## Al21Si2P10As9 (space group P1, No. 1), intermediate defect pair
DFT-HSE06 results
remark: doubtful: it includes the strain energy of another functional's geometry
pairwise interaction energy ΔE_int (positive = repulsive): -0.173 eV

## ZrMo3S7Cl (space group P1, No. 1), intermediate defect pair
PET-OMAD-S (machine-learned potential) results
remark: doubtful: it includes the strain energy of another functional's geometry
pairwise interaction energy ΔE_int (positive = repulsive): 0.541 eV

## K8BC7 (space group C222, No. 21), closely spaced dopants
r²SCAN+rVV10 results
remark: doubtful: it includes the strain energy of another functional's geometry
pairwise interaction energy ΔE_int (positive = repulsive): -0.864 eV

## In7Al28As12S2Sb21 (space group P1, No. 1), distant pair
PET-OMat-S (machine-learned potential) results
pairwise interaction energy ΔE_int (positive = repulsive): 0.102 eV

## Ta6VMo5C2N6 (space group Cm, No. 8), closely spaced dopants
PET-OMAD-S (machine-learned potential) results
pairwise interaction energy ΔE_int (positive = repulsive): -0.796 eV

## Ta5MoIr6 (space group Cm), middle pair
HSE12+SOC results
remark: doubtful: it includes the strain energy of another functional's geometry
pairwise interaction energy ΔE_int (positive = repulsive): 0.108 eV

## WTiMo2Se7S (space group P1), far pair
rev-vdW-DF2 results
remark: doubtful: it includes the strain energy of another functional's geometry
pairwise interaction energy ΔE_int (positive = repulsive): 0.087 eV

## BaSr5TiO8 (space group P1, No. 1), closely spaced dopants
rev-vdW-DF2+U results
remark: doubtful: it includes the strain energy of another functional's geometry
pairwise interaction energy ΔE_int (positive = repulsive): -0.097 eV

## Nb4AgAu11 (space group Fmm2, No. 42), closely spaced dopants
PET-OMAD-S (machine-learned potential) results
pairwise interaction energy ΔE_int (positive = repulsive): 0.023 eV

## PtAu5Sn6Sb6 (space group P1, No. 1), distant pair
DFT-HSE06 results
remark: doubtful: it includes the strain energy of another functional's geometry
pairwise interaction energy ΔE_int (positive = repulsive): -0.012 eV

## In2Al9GeAs2Sb10 (space group P3m1), middle pair
DFT-PBEsol results
remark: doubtful: the cell, or its vacuum, may be too small for this result
pairwise interaction energy ΔE_int (positive = repulsive): 0.072 eV

## Ga8RhSe7 (space group C2/m, No. 12), closely spaced dopants
rVV10 results
pairwise interaction energy ΔE_int (positive = repulsive): -1.070 eV

## Ti4MoRh11 (space group P4/mmm, No. 123), intermediate defect pair
DFT (LDA) results
remark: doubtful: it includes the strain energy of another functional's geometry
pairwise interaction energy ΔE_int (positive = repulsive): 0.060 eV

## Ag4Hg2Sn2S5ClSe2 (space group P1, No. 1), intermediate defect pair
DFT (LDA) results
remark: doubtful: it includes the strain energy of another functional's geometry
pairwise interaction energy ΔE_int (positive = repulsive): -0.662 eV

## La6Sc3CoPt5 (space group Cmmm, No. 65), closely spaced dopants
PET-MAD-S 1.6 (machine-learned potential) results
pairwise interaction energy ΔE_int (positive = repulsive): 0.010 eV

## Cr15Sb (space group Immm, No. 71), closely spaced dopants
MS0 results
remark: doubtful: it includes the strain energy of another functional's geometry
pairwise interaction energy ΔE_int (positive = repulsive): 0.679 eV